{"formula": "monoanion [CeF4(H2O)3]⁻ in water solution", "case": "distorted capped trigonal prismatic, doublet", "xc": "ωB97M-V/SMD//B3LYP-D4 with no outer waters", "smallest Wiberg bond order among the Ce–F bonds": 0.53, "Ce–F Wiberg bond index (highest value)": 0.64, "lowest Ce–H2O bond order (Wiberg)": 0.14, "max Wiberg BO for Ce–aqua bonds": 0.19}